{"compound": "β-Si3N4(0001) surface terminated with 6.0 OH nm⁻² and 6.0 NH nm⁻²", "system": "reaction N-H* + Hf(NMe2)4 → N-Hf(NMe2)3* + HNMe2 (Hf(NMe2)4 = tetrakis(dimethylamido)hafnium) at a full inhibitor layer of (dimethylamino)trimethylsilane (bound by SiMe3(NMe2) + H* → SiC3H9* + C2H7N; 2.0 per nm²), less one molecule per cell,, 1.50 nm² cell", "method": "ωB97M-V//r2SCAN+rVV10", "remark": "not checked against measurements; other bonds change too; the slab has a lower form", "net reaction energy with reactants and products at infinite separation [eV]": -0.75}
{"compound": "a-Al2O3/a-InGaZnO4 interface with a nearby oxygen vacancy", "system": "0.6 Å into the amorphous Al2O3 from interface 1", "method": "DFT-r2SCAN", "remark": "one site in one model; shallow levels aren't counted; a lower structure may be missing", "thermodynamically stable charge state for all Fermi levels in the gap of amorphous InGaZnO4 [e]": 2}